DFT results

ωB97M-V/C-PCM//B3LYP-D4 gives the aqueous Y(OH)2(H2O)-OY(OH)2(H2O) + H2O2 reaction (Y–O cleaved, etchant O–O bond preserved, Y2O3 cluster model) (3 further explicit waters, etchant at 1 mol/L, a path on which the metal first binds the new group) (remark: this method missed its lab check; the metal has fewer neighbors than in many solids, so may react far more easily than its film; the metal may hold too few waters; ωB97M-V's barriers on metals are below measured ones; forms with a further bridge, which can be much lower, were left out) a ΔG‡(25 °C, largest rise from reactants or any earlier minimum, incl. off-path) of 60.9 kJ mol⁻¹ and a per-bond log10 TST rate (rate in s⁻¹) for 1 M etchant at T = 25 °C of 2.1.